DFT results

When ZrSi2 (Cmcm) (+2% biaxial strain in the (010) plane, other dimensions held) is calculated with PBEsol, the near-Fermi-level density of states (DOS, window half-width ≈ 0.2 eV) is 0.249 states/eV per atom, the E_strain is 14.15 meV per atom and the mean in-plane stress (negative in compression) is 6.645 GPa.
We ran r²SCAN+rVV10 on Co3Ge4Pt (C2/m, #12) and found that its near-Fermi-level density of states (DOS, window half-width ≈ 0.2 eV) is 0.403 states/eV per atom.
When AgCu4U (F-43m, #216) is calculated with r2SCAN (remark: not the ground state), the near-Fermi-level density of states (DOS, window half-width ≈ 0.2 eV) is 1.344 states/eV per atom, the degree of spin polarisation around EF is 60.64 % and the maximum site-projected spin moment is 2.107 μ_B.
When C2NbTa (Cm, #8) (in the TaNbN2 lattice) is calculated with revTPSS, the near-Fermi-level density of states (DOS, window half-width ≈ 0.2 eV) is 0.635 states/eV per atom.